Computed values

* K2NaMnF6 (I4/mmm, tetragonal): r2SCAN+U (remark: the magnetic order is undecided) maximum on-site magnetic moment 3.29 μ_B, magnetization 0.33 T, energetic preference for ferromagnetism over the lowest-lying alternative ordering 0.0 meV per magnetic atom
* Ta6Co16Si7 (Fm-3m): r²SCAN maximum on-site magnetic moment 1.11 μ_B, magnetization 0.00 T, magnitude of the spin polarization at the Fermi level 0.0 %, energetic preference for ferromagnetism over the lowest-lying alternative ordering -8 meV per magnetic atom
* MnTi4N5 (I4/m, tetragonal): r²SCAN maximum on-site magnetic moment 3.54 μ_B, magnetization 0.00 T, magnitude of the spin polarization at the Fermi level 0.0 %, energetic preference for ferromagnetism over the lowest-lying alternative ordering -35 meV per magnetic atom
* FeCo3 (Fm-3m, cubic): GGA-PBE maximum on-site magnetic moment 2.68 μ_B, magnetization 2.05 T, magnitude of the spin polarization at the Fermi level 77 %, energetic preference for ferromagnetism over the lowest-lying alternative ordering 198 meV per magnetic atom
* Cs3V2Br9 (P-3m1, trigonal): r2SCAN+U+rVV10 (remark: the magnetic order is undecided) maximum on-site magnetic moment 1.82 μ_B, magnetization 0.00 T, energetic preference for ferromagnetism over the lowest-lying alternative ordering 0.0 meV per magnetic atom
* EuYN2 (P4/mmm, tetragonal): r²SCAN (remark: the magnetic order is undecided) maximum on-site magnetic moment 6.22 μ_B, magnetization 1.14 T, magnitude of the spin polarization at the Fermi level 100 %, energetic preference for ferromagnetism over the lowest-lying alternative ordering 0.0 meV per magnetic atom
* UNiP (P63/mmc, hexagonal): r²SCAN maximum on-site magnetic moment 2.15 μ_B, magnetization 0.00 T, magnitude of the spin polarization at the Fermi level 0.0 %, energetic preference for ferromagnetism over the lowest-lying alternative ordering -45 meV per magnetic atom
* Mn2O(SeO3)2 (C2, monoclinic): r2SCAN+U+rVV10 (remark: the magnetic order is undecided) maximum on-site magnetic moment 3.25 μ_B, magnetization 0.57 T, energetic preference for ferromagnetism over the lowest-lying alternative ordering 0.0 meV per magnetic atom
* Y4RhSi (P4/mcc): r²SCAN maximum on-site magnetic moment 0.16 μ_B, magnetization 0.13 T, magnitude of the spin polarization at the Fermi level 23 %, energetic preference for ferromagnetism over the lowest-lying alternative ordering 23 meV per magnetic atom
* NaScCl3 (Fddd): r²SCAN maximum on-site magnetic moment 0.62 μ_B, magnetization 0.00 T, energetic preference for ferromagnetism over the lowest-lying alternative ordering -3 meV per magnetic atom
* Pb2Mn3(HPO4)2(PO4)2 (P21/c, monoclinic): r²SCAN maximum on-site magnetic moment 4.24 μ_B, magnetization 0.00 T, energetic preference for ferromagnetism over the lowest-lying alternative ordering -5 meV per magnetic atom
* FeOF (Pbca, orthorhombic): r2SCAN+U maximum on-site magnetic moment 3.86 μ_B, magnetization 0.00 T, energetic preference for ferromagnetism over the lowest-lying alternative ordering -235 meV per magnetic atom [experimental value: FeOF (P42/mnm): ordered moment = 4.8 μB (for Fe, 4.2 K)]
* AgMn3CrSe5 (P3m1, trigonal): r²SCAN maximum on-site magnetic moment 4.21 μ_B, magnetization 0.00 T, energetic preference for ferromagnetism over the lowest-lying alternative ordering -88 meV per magnetic atom
* Sr2Fe3RhSi4 (P-4m2, tetragonal): r²SCAN maximum on-site magnetic moment 2.45 μ_B, magnetization 0.00 T, magnitude of the spin polarization at the Fermi level 0.0 %, energetic preference for ferromagnetism over the lowest-lying alternative ordering -10 meV per magnetic atom
* Tb6Co2Ga (Immm, orthorhombic): r²SCAN (remark: 4f moments left out) maximum on-site magnetic moment 1.01 μ_B, magnetization 0.00 T, magnitude of the spin polarization at the Fermi level 0.0 %, energetic preference for ferromagnetism over the lowest-lying alternative ordering -6 meV per magnetic atom
* Ba2CuNiO4 (I-42m, tetragonal): GGA-PBE maximum on-site magnetic moment 0.32 μ_B, magnetization 0.05 T, magnitude of the spin polarization at the Fermi level 74 %, energetic preference for ferromagnetism over the lowest-lying alternative ordering 5 meV per magnetic atom
* ReClF4 (Cm): r2SCAN+rVV10 maximum on-site magnetic moment 0.83 μ_B, magnetization 0.00 T, energetic preference for ferromagnetism over the lowest-lying alternative ordering -47 meV per magnetic atom
* LiBe2FeO4 (R-3m, rhombohedral): r2SCAN+U (remark: the magnetic order is undecided) maximum on-site magnetic moment 3.97 μ_B, magnetization 0.90 T, energetic preference for ferromagnetism over the lowest-lying alternative ordering 0.0 meV per magnetic atom
* YFe2H6 (F-43m, cubic): r²SCAN maximum on-site magnetic moment 2.77 μ_B, magnetization 0.00 T, energetic preference for ferromagnetism over the lowest-lying alternative ordering -7 meV per magnetic atom
* Cs3VCl2F4 (P4/mmm): r2SCAN+U maximum on-site magnetic moment 1.50 μ_B, magnetization 0.00 T, energetic preference for ferromagnetism over the lowest-lying alternative ordering -10.4 meV per magnetic atom
* L21 Co2MnAl: GGA-PBE maximum on-site magnetic moment 2.60 μ_B, magnetization 1.01 T, magnitude of the spin polarization at the Fermi level 82 %, energetic preference for ferromagnetism over the lowest-lying alternative ordering 84 meV per magnetic atom [experimental value: saturation magnetisation = 0.988 T (bulk)]
* CeB3C3 (Pm-3n, cubic): GGA-PBE maximum on-site magnetic moment 0.87 μ_B, magnetization 0.20 T, magnitude of the spin polarization at the Fermi level 100 %, energetic preference for ferromagnetism over the lowest-lying alternative ordering 42 meV per magnetic atom
* LaCo2Ge2 (I4/mmm, tetragonal): r²SCAN maximum on-site magnetic moment 1.10 μ_B, magnetization 0.00 T, magnitude of the spin polarization at the Fermi level 0.0 %, energetic preference for ferromagnetism over the lowest-lying alternative ordering -24 meV per magnetic atom
* LuFe4As2 (P42/mnm): r²SCAN maximum on-site magnetic moment 2.77 μ_B, magnetization 1.18 T, magnitude of the spin polarization at the Fermi level 65 %, energetic preference for ferromagnetism over the lowest-lying alternative ordering 58.7 meV per magnetic atom
* Pd2TeO6 (P312, trigonal): HSE06 maximum on-site magnetic moment 1.40 μ_B, magnetization 0.00 T, energetic preference for ferromagnetism over the lowest-lying alternative ordering -26 meV per magnetic atom
* NaCl-type GdO: r²SCAN maximum on-site magnetic moment 6.94 μ_B, magnetization 0.00 T, magnitude of the spin polarization at the Fermi level 0.0 %, energetic preference for ferromagnetism over the lowest-lying alternative ordering -61 meV per magnetic atom
* Cr4O5(OH)3 (Pm, monoclinic): r2SCAN+U maximum on-site magnetic moment 2.41 μ_B, energetic preference for ferromagnetism over the lowest-lying alternative ordering 7 meV per magnetic atom
* Li3Ni2O2F3 (I4/mmm, tetragonal): r2SCAN+U maximum on-site magnetic moment 1.66 μ_B, magnetization 0.00 T, energetic preference for ferromagnetism over the lowest-lying alternative ordering -79 meV per magnetic atom
* CaCo4O5 (Pbcn, orthorhombic): r2SCANh maximum on-site magnetic moment 2.43 μ_B, magnetization 0.00 T, energetic preference for ferromagnetism over the lowest-lying alternative ordering -49 meV per magnetic atom
* MnPtBe (Cmcm, orthorhombic): r²SCAN maximum on-site magnetic moment 3.73 μ_B, magnetization 0.00 T, magnitude of the spin polarization at the Fermi level 0.0 %, energetic preference for ferromagnetism over the lowest-lying alternative ordering -129 meV per magnetic atom
* RbVWBr6 (P3): r2SCAN+U+rVV10 maximum on-site magnetic moment 2.51 μ_B, magnetization 0.00 T, energetic preference for ferromagnetism over the lowest-lying alternative ordering -145 meV per magnetic atom
* Ca2TiReO6 (P21/c, monoclinic): r2SCAN+U maximum on-site magnetic moment 1.28 μ_B, magnetization 0.00 T, energetic preference for ferromagnetism over the lowest-lying alternative ordering -89 meV per magnetic atom